First-principles data

KPrTe4 (P4/nbm, #125) | r2SCAN | total magnetic moment per atom: 0.35 μ_B/atom